Simulation summary

With finite-field PBEsol, we obtain for those unreacted N-H bonds that were held in place (22 per cell) around the step N-H* + SiMe3Cl → N-SiMe2Cl* + CH4 on β-Si3N4(0001) with 6.0 NH2 and 6.0 NH per nm² (1.5 nm² cell) (remark: not checked against measurements; the product may have lower forms; each bond is taken as a local mode) a total IR int. of their str. modes (after step, out-of-plane E-field) of 198 km/mol.

Calculations on those unreacted N-H bonds that were held in place (3 per cell) around the step N-H* + N-Hf(NH2)3* → (N)2Hf(NH2)2* + NH3 (earlier: HfCl4 binds at N-H and loses Cl as HCl, then NH3 replaces the grafted group's Cl with NH2, releasing HCl (three times)) on AlN(10$\bar{1}$0) with 1 ML NH$_2$ atop surface Al and 1 ML H atop surface N (one per site) (0.9 nm² per periodic cell) with finite-field PBEsol (remark: not checked against measurements; another conformer than in r2SCAN+rVV10; the product may have lower forms; each bond is taken as a local mode) yield a total IR int. of their str. modes (after step, out-of-plane E-field) of 50 km/mol.

With finite-field PBEsol, we obtain for those unreacted Si-H bonds that were held in place (7 per cell) around the step Si-H* + B2H6 → Si-B2H5* + H2 on (2×1)-reconstructed Si(100) surface with each dimer atom capped by a single H (1.2 nm² per periodic cell) (remark: not checked against measurements; the product may have lower forms; each bond is taken as a local mode) a total IR int. of their str. modes (after step, out-of-plane E-field) of 87 km/mol.

With finite-field PBEsol, we obtain for those unreacted O-H bonds that were held in place (5 per cell) around the step Hf-O-H* + Ti(OMe)4 → Hf-O-Ti(OMe)3* + MeOH (earlier: HfCl4 binds at O-H and loses Cl as HCl, then H2O replaces the grafted group's Cl with OH, releasing HCl (three times)) on SiO$_2$(101) (α-cristobalite, 4.9 single silanols/nm²) (1.6 nm² per periodic cell) (remark: not checked against measurements; the product may have lower forms; each bond is taken as a local mode) a total IR int. of their str. modes (after step, out-of-plane E-field) of 519 km/mol.

With finite-field PBEsol, we obtain for those unreacted O-H bonds that were held in place (1 per cell) around the step O-H* + Hf(NEtMe)4 → O-Hf(NEtMe)3* + HNEtMe on dimerized Ge(100)-(2×1) slab with one Ge–OH and one Ge–H bond per dimer (all Ge–OH on the same side of the row) (1.3 nm² per periodic cell) (remark: not checked against measurements; each bond is taken as a local mode) a summed IR stretch intensity (before the step, E ⊥ surface) of 14 km/mol.